Simulation summary

Calculations on Ru_Ti in TiAu4 (C2/m) (1/6 substitution) with PBEsol (remark: doubtful: two programs disagree under PBEsol) yield a DOS near E_F (about ±0.4 eV) of 0.629 states/eV per atom, a net spin magnetic moment per cell of 2.732 μB and a largest atomic spin magnetic moment of 1.515 μB. With SCAN+rVV10, we obtain for Rh3Cu4 (I4/mmm) (remark: doubtful: it includes the strain energy of another functional's geometry) a ΔE_f of 0.06 eV per atom. With PBEsol, we obtain for the (10-10) surface of La6InSn2 (P-62m) (22.6 Å film) a work function Φ of 2.91 eV. With r2SCAN+SOC, we obtain for a (110) slab of Ba2Cd (I4/mmm) (slab thickness = 17.8 Å) a surface formation energy of 0.39 J/m2. With PBEsol+DMFT, we obtain for Sn substituting for Fe in NaFeO2 (Pc) (1 in 8) a largest persistent d-electron local moment in the paramagnet of 4.673 μB and a maximum equal-time d-shell moment of 4.703 μB. Calculations on a (100) slab of HfIr2In (I4/mmm) (slab thickness = 4.3 Å) with optB88-vdW yield a work function Φ of 4.55 eV. Calculations on ZrSiC2 (P3m1) with HSE06 yield a theoretical maximum bandgap in the neighbourhood of the Fermi energy of 1.532 eV and a theoretical gap between the highest occupied and lowest unoccupied levels of 1.532 eV. Calculations on a neutral H interstitial in Y2ScGaN4 (C2/m) (32-atom cell) with HSE06 yield a theoretical maximum bandgap in the neighbourhood of the Fermi energy of 1.671 eV and a theoretical gap between the highest occupied and lowest unoccupied levels of 0.000 eV. With MACE-MPA-0 (machine-learned potential), we obtain for Au2PdSn (I-4m2) an elastic stiffness coefficient c44 of 18.23 GPa, a Poisson's ratio (Voigt–Reuss–Hill average) of 0.438, a longitudinal sound velocity v_l (polycrystalline) of 3.032 km/s, a polycrystalline transverse sound velocity of 1.007 km/s and an elastic Debye temperature θ_D of 129.1 K. Calculations on Cu substituting for Zn (next to 3 S and 1 Te) in Cd2Zn2S3Te (Pm) (1 in 8) with r2SCAN yield a lattice parameter a of 6.755 Å, a unit-cell parameter b of 4.045 Å, a unit-cell edge length c of 7.123 Å, an avg. dopant–NN distance (4 neighbors) of 2.414 Å and a relative change in volume per atom of -0.894 %. Calculations on UO2Br (Cmcm) with rev-vdW-DF2+U yield a magnetic moment per atom of 0.25 μ_B/atom. With PBEsol, we obtain for a (10-10) slab of MgO (P6_3mc) (slab thickness = 11.3 Å) a surface formation energy of 1.56 J/m2. In the lab, MgO (phase not stated) shows a surface energy of 1.2 J/m² (single crystal, 77 K, approximate mean effective surface energy to initiate cleavage, pre-cracked and tested at -196 C, double-cantilever beam cleavage). Calculations on a (110) slab of AgIn4 (I4/m) (slab thickness = 4.9 Å) with mTASK (remark: doubtful: the k-mesh, or the interpolation on it, may be too coarse) yield a DOS near E_F (about ±0.2 eV) of 0.246 states/eV per atom. Calculations on V_Ba[0] in BaCuSn (P6_3/mmc) (24-atom host supercell, chemical potentials taken from the elemental phases) with PET-MAD-S 1.6 (machine-learned potential) yield a defect formation energy of 3.65 eV. With SOGGA, we obtain for W substituting for Ti in TiCuSn4 (P4/mcc) (1 in 4) (remark: doubtful: it includes the strain energy of another functional's geometry) a substitutional energy of 1.11 eV. With PBEsol, we obtain for Zr4Zn2ON (Amm2) a B_0 of 153 GPa.